Simulation summary

[PBE] rock salt InN, (001) face, d_slab = 4.7 Å: DOS within ~0.2 eV of EF = 0.101 states/eV per atom
[LDA] rhombohedral InCu3O2 (space group R-3m), (0001) face, d_slab = 9.7 Å: DOS within ~0.2 eV of EF = 0.047 states/eV per atom
[PBEsol] B1 ScSb, (001) face, d_slab = 17.6 Å: DOS within ~0.2 eV of EF = 0.188 states/eV per atom
[RPBE] hexagonal TaSiC2 (space group P6_3mc), (11-20) face, d_slab = 4.8 Å: DOS within ~0.2 eV of EF = 0.269 states/eV per atom